Calculated properties

HfN4Ti3 (space group Pm-3m) by DFT-PBEsol → density of states within about 0.2 eV of the Fermi level 0.420 states/eV per atom, shear modulus (Hill average) 190.2 GPa, Young's modulus (Hill average) 468.4 GPa, elastic constant C11 645.9 GPa, elastic constant C12 113.3 GPa, elastic constant C44 151.4 GPa
C7Si (space group P-43m), biaxially strained by +0.8% in the (001) plane by DFT-PBEsol → lowest optical phonon at the zone centre (negative if imaginary) 519.4 cm⁻¹
Ga3InS2Se2 (space group P3m1) by PBE+D3(BJ) → lowest optical phonon at the zone centre (negative if imaginary) 19.92 cm⁻¹
Ga6N5P (space group Cm) by PET-MAD-S 1.6 (machine-learned potential) → lowest optical phonon at the zone centre (negative if imaginary) 103.8 cm⁻¹
Br2Mn, sheet, both in-plane lattice constants changed by +1.5% by LDA (VWN) → largest spin moment on one atom 4.453 μB
C5Nb2Ta3 (space group C2/m) by PET-OMat-S (machine-learned potential) (remark: without LO-TO splitting) → highest zone-center phonon frequency 632 cm-1
Ti2SiGe (space group Pmmm) by DFT-PBEsol → lattice constant a 3.629 Å, lattice constant b 3.769 Å, lattice constant c 4.343 Å, density 5.491 g/cm³, mean distance to the nearest neighbour 2.616 Å, shortest distance from Ti to its first shell of neighbours 2.616 Å
Ga2InP3 (space group Imm2) by DFT-PBE → theoretical smallest direct gap 1.287 eV